Calculations on tetrakis(dimethylamido)hafnium adsorbed on hydroxylated rutile SnO2(110), with 4.7 terminal OH and 4.7 bridging OH per nm² (1.29 nm² cell) with r2SCAN+rVV10 (remark: a lower, reacted state exists; an electron probably moves on adsorption; sensitive to the slab's thickness) yield a shortest distance from the molecule's Hf to the surface's O of 2.24 Å, a shortest distance from the molecule's N to the surface's H of 2.00 Å, an elongation of the molecule's most stretched Hf-N bond on adsorption of 6 % and a net Bader charge of the adsorbed molecule of 0.65 e.